Calculated properties

At the PBEsol level, Os2CrFeSb6As2 in Cm shows a mean interatomic distance between iron and its 6 nearest neighbouring atoms of 2.529 Å and a mean interatomic distance between chromium and its 6 nearest neighbouring atoms of 2.590 Å.